First-principles data

With LDA, we obtain for the point defect Geᵢ× in Ge1 Se1 Sn1 Te1 (No. 156) (periodic cell with 48 atoms) a calculated energy separation between the highest filled and lowest empty states of 0.000 eV.
Calculations on S4 Sn3 Te4 Ti1 (No. 8) with HISS yield a calculated energy separation between the highest filled and lowest empty states of 0.051 eV.
With PBEsol, we obtain for the point defect Va_Te× (site 1 of 6) in Bi2 Sb4 Se3 Te6 (No. 156) (periodic cell with 45 atoms) a calculated energy separation between the highest filled and lowest empty states of 0.143 eV.
Calculations on the point defect Si_C in tantalum aluminum carbide (Ta₃Al₂C) (No. 213) (1/4 substitution) with PBEsol yield a calculated energy separation between the highest filled and lowest empty states of 0.000 eV.